| compound | space group | theory | result |
|---|---|---|---|
| Ba3Te8Y4 | #12 | r2SCAN+rVV10 | NN Y–Te separation 3.06 Å; NN Ba–Te separation 3.25 Å |
| Y8C3As2 | C2/m | r²SCAN | NN Y–C separation 2.46 Å; NN Y–As separation 2.84 Å |
| FeIr3Ga2 | P4/mmm | r²SCAN | NN Ir–Ga separation 2.59 Å; NN Fe–Ir separation 2.62 Å |
| Fe9HfZr2 | #166 | r²SCAN | closest Fe–Fe contact distance 2.44 Å; NN Zr–Fe separation 2.85 Å; NN Hf–Fe separation 2.86 Å |
| Mo2Ta | #123 | r²SCAN | closest Mo–Mo contact distance 2.74 Å; NN Ta–Mo separation 2.77 Å |
| CdEu2Zn | #123 | r²SCAN | NN Eu–Zn separation 3.24 Å; NN Eu–Cd separation 3.37 Å |
| Cu5GePd6 | #71 | r²SCAN | NN Pd–Ge separation 2.53 Å; NN Pd–Cu separation 2.55 Å |
| AuNTi2 | #63 | r²SCAN | NN Ti–N separation 2.05 Å; closest Au–Au contact distance 2.70 Å |
| Bi4In6Sn | #187 | r2SCAN+rVV10 | NN In–Bi separation 3.12 Å; NN In–Sn separation 3.22 Å |
| AlCuPdRh | #216 | r²SCAN | NN Pd–Cu separation 2.58 Å; NN Rh–Al separation 2.58 Å; NN Rh–Cu separation 2.58 Å |
| AlTa2 | #141 | r²SCAN | NN Ta–Al separation 2.81 Å; closest Ta–Ta contact distance 2.81 Å |
| AlCrHf | #38 | r²SCAN | closest Cr–Cr contact distance 2.48 Å; NN Cr–Al separation 2.55 Å; NN Hf–Cr separation 2.96 Å |
| BiBr6CsCu | #1 | r2SCAN+rVV10 | NN Cu–Br separation 2.43 Å; NN Bi–Br separation 2.72 Å; NN Cs–Br separation 3.72 Å |
| F6KMoV | #149 | r2SCAN+U | NN Mo–F separation 2.07 Å; NN V–F separation 2.09 Å; NN K–F separation 2.64 Å |
| Ca5Co2N6 | #15 | r²SCAN | NN Co–N separation 1.82 Å; NN Ca–N separation 2.33 Å |
| CuO6RuSr2 | #12 | r²SCAN | NN Ru–O separation 1.94 Å; NN Cu–O separation 1.98 Å; NN Sr–O separation 2.49 Å |
| AuBi2Pt | #164 | r2SCAN+rVV10 | NN Pt–Au separation 2.79 Å; NN Pt–Bi separation 2.86 Å |
| IrMn2 | #62 | r²SCAN | NN Mn–Ir separation 2.64 Å; closest Mn–Mn contact distance 2.66 Å |
| La3Pt4Si4 | Immm | r²SCAN | closest Si–Si contact distance 2.42 Å; NN Pt–Si separation 2.43 Å; NN La–Si separation 3.20 Å; NN La–Pt separation 3.23 Å |
| Mo2Pt2Rh5 | #12 | r²SCAN | NN Mo–Rh separation 2.62 Å; NN Mo–Pt separation 2.65 Å; closest Rh–Rh contact distance 2.67 Å |
| Ga2Ni4SrY2 | #12 | r²SCAN | NN Ni–Ga separation 2.38 Å; NN Y–Ni separation 2.84 Å; NN Sr–Ni separation 2.87 Å |
| Cs3I6KNa2 | #12 | r2SCAN+rVV10 | NN Na–I separation 3.26 Å; NN K–I separation 3.45 Å; NN Cs–I separation 3.72 Å |
| BaCs2O4 | #122 | r²SCAN | closest O–O contact distance 1.50 Å; NN Ba–O separation 2.68 Å; NN Cs–O separation 2.91 Å |
| C6H4HgN4S2 | #15 | r2SCAN+rVV10 | NN C–H separation 1.08 Å; NN C–N separation 1.17 Å; NN C–S separation 1.64 Å; NN Hg–N separation 2.52 Å |